{"compound": "NO adsorbed on 4H-SiC(0001), with one H on each top Si atom", "system": "coverage 1.02 per nm², intact", "method": "rev-vdW-DF2//r2SCAN+rVV10", "remark": "not checked against measurements; at best metastable, as a reacted form is lower in r2SCAN+rVV10", "adsorption energy (negative if bound) [eV]": -0.08}
{"compound": "Mo(N(CH3)2)4 adsorbed on Si-terminated hexagonal MoSi2(10-11)", "method": "rev-vdW-DF2", "remark": "this method missed its lab check", "adsorption energy E_ads (negative = bound) [eV]": -2.50, "formation energy ΔEf with respect to solid molybdenum and gaseous CH4, NH3 and H2 [eV]": 6.70}
{"compound": "hexafluorobutadiene adsorbed on bare α-quartz SiO2(0001), closed by siloxane bridges", "system": "intact molecule, surface coverage 0.70 nm^-2", "method": "rev-vdW-DF2//r2SCAN+rVV10", "remark": "not checked against measurements", "adsorption energy (negative if bound) [eV]": -0.33}
{"compound": "H2 on Mo(110) with 2.3 preadsorbed C6H6 per nm²", "system": "slab area 1.75 × 10⁻¹⁴ cm² per cell", "method": "rev-vdW-DF2", "remark": "this method missed its lab check on clean surfaces", "adsorption energy E_ads (negative = bound) [eV]": -0.42}
{"compound": "aniline adsorbed on AlN(0001), with NH2 on three in four of the top Al atoms and NH3 on the rest", "system": "coverage 1.00 per nm², intact", "method": "rev-vdW-DF2//r2SCAN+rVV10", "remark": "not checked against measurements; the slab has an unscreened polarization field", "adsorption energy (negative if bound) [eV]": -0.55}
{"compound": "aniline adsorbed on Si(100)-(2×1), with one Cl on each dimer atom", "system": "intact molecule, surface coverage 0.85 nm^-2", "method": "rev-vdW-DF2//r2SCAN+rVV10", "remark": "not checked against measurements", "adsorption energy (negative if bound) [eV]": -0.35}
{"compound": "MgCp2 adsorbed on TiN(111), with a full layer of O in the places of the next N, and H on one O in three", "system": "intact molecule, surface coverage 1.08 nm^-2", "method": "r2SCAN+rVV10", "remark": "not checked against measurements; an idealized termination", "adsorption energy (negative if bound) [eV]": -0.75}
{"compound": "CH3C(CH2)CH3* on Ru(10-15)", "method": "RPBE//rev-vdW-DF2", "remark": "the same calculation in rev-vdW-DF2 missed its lab check", "adsorption energy E_ads (negative = bound) [eV]": -0.70, "E_f (vs. CH4(g), H2(g)) [eV]": 2.98}
{"compound": "SiH2(NHtBu)2 adsorbed on Si0.5Ge0.5(100)-(2×1), with one H on each dimer atom", "system": "coverage 0.41 per nm², intact", "method": "r2SCAN+rVV10", "remark": "not checked against measurements; one random arrangement of the alloy", "adsorption energy (negative if bound) [eV]": -0.52}
{"compound": "tBuOH adsorbed on amorphous Al2O3 with 7.2 OH per nm²", "system": "coverage 0.90 per nm², intact", "method": "ωB97M-V//r2SCAN+rVV10", "remark": "not checked against measurements; one small patch, and a learned potential made the glass; the surface is metastable, as it has a lower form", "adsorption energy (negative if bound) [eV]": -1.24}
{"compound": "SiH(NMe2)3 adsorbed on β-Si3N4(0001) with 6.0 NH2 and 6.0 NH per nm²", "system": "intact molecule, surface coverage 0.67 nm^-2", "method": "HSE06-D3//r2SCAN+rVV10", "remark": "not checked against measurements", "adsorption energy (negative if bound) [eV]": -0.71}
{"compound": "adsorbed NO on a fluorinated monoclinic HfO2 (-111) surface carrying 18.3 F atoms per nm²", "system": "intact molecule, surface coverage 0.76 nm^-2", "method": "ωB97M-V//r2SCAN+rVV10", "remark": "not checked against measurements; the surface is metastable, as it has a lower form", "adsorption energy (negative if bound) [eV]": -0.39}
{"compound": "EtOH adsorbed on hydroxylated wurtzite ZnO(10-10), with 3.0 terminal OH, 3.0 bridging OH and 3.0 H2O per nm²", "system": "coverage 0.75 per nm², intact", "method": "rev-vdW-DF2//r2SCAN+rVV10", "remark": "not checked against measurements", "adsorption energy (negative if bound) [eV]": -0.71}
{"compound": "adsorbed O3 on a fluorinated monoclinic ZrO2 (-111) surface carrying 18.0 F atoms per nm²", "system": "intact molecule, surface coverage 0.75 nm^-2", "method": "rev-vdW-DF2//r2SCAN+rVV10", "remark": "not checked against measurements; the surface is metastable, as it has a lower form", "adsorption energy (negative if bound) [eV]": -0.33}
{"compound": "N2 adsorbed on a free monolayer of MoS2, with one top S in 16 missing", "system": "coverage 0.72 per nm², intact", "method": "r2SCAN+rVV10", "remark": "not checked against measurements", "adsorption energy (negative if bound) [eV]": -0.14}
{"compound": "BH2N(C(CH3)(NCH(CH3)2))(CH(CH3)2) adsorbed on Cu(111)", "method": "rev-vdW-DF2", "remark": "this method missed its lab check", "adsorption energy E_ads (negative = bound) [eV]": -1.06, "ΔE_form (ref. BH3(g), NH3(g), CH4(g), H2(g)) [eV]": 4.15}
{"compound": "AlMe2Cl adsorbed on bare GaAs(110)", "system": "coverage 0.74 per nm², intact", "method": "r2SCAN+rVV10", "remark": "this method missed its lab check; counts from the monomer, though the vapour can be largely dimers", "adsorption energy (negative if bound) [eV]": -1.60}
{"compound": "CH3CCH adsorbed on Co(0001)", "method": "r2SCAN+rVV10//rev-vdW-DF2", "remark": "the same calculation in rev-vdW-DF2 missed its lab check", "adsorption energy E_ads (negative = bound) [eV]": -2.99, "E_f (vs. CH4(g), H2(g)) [eV]": 2.32}
{"compound": "PH3 adsorbed on monolayer WS2 (freestanding)", "system": "intact molecule, surface coverage 0.72 nm^-2", "method": "ωB97M-V//r2SCAN+rVV10", "remark": "not checked against measurements", "adsorption energy (negative if bound) [eV]": -0.22}
{"compound": "SiCl3CH3 on the silicon-terminated (021) surface of C49-phase TiSi2 (lattice parameters a < c < b)", "method": "rev-vdW-DF2", "remark": "this method missed its lab check", "adsorption energy E_ads (negative = bound) [eV]": -0.39, "ΔE_form (ref. CH4(g), SiH4(g), HCl(g), H2(g)) [eV]": -2.76}
{"compound": "NH3 bound to the Si-terminated (210) face of TiSi (unit cell with b < c < a)", "method": "rev-vdW-DF2", "remark": "this method missed its lab check", "adsorption energy E_ads (negative = bound) [eV]": -1.20}
{"compound": "WOCl4* on W(110)", "method": "RPBE//rev-vdW-DF2", "remark": "the same calculation in rev-vdW-DF2 missed its lab check; some starts fell apart, so it may be short-lived", "adsorption energy E_ads (negative = bound) [eV]": -2.70, "formation energy ΔEf with respect to solid tungsten and gaseous HCl, H2O and H2 [eV]": -3.92}